Computed values

[HSE06 ΔSCF on r2SCAN+rVV10 geometries] hydroxyl-covered wurtzite-type ZnO(0001) bearing 5.6 bridge-bonded OH groups per square nanometer, surface Zn atom (bonded to 4 O, and to O of the adsorbate; 1.1 Å below the adsorbate-free surface's top heavy atom; one of 4 alike) beside reacted HCOOH (split into OH (on Zn) and CHO (on O and Zn)), surface coverage 0.92 nm⁻² (remark: the slab has an unscreened polarization field; the slab's own field lowers the top's lines by roughly 0.2 eV against the substrate's; its calibration, in a metal, may not carry over; other products may be lower): Zn 2p3/2 binding energy (referenced to the vacuum level of the adsorbate-free surface, calibrated to one measured line) = 1024.22 eV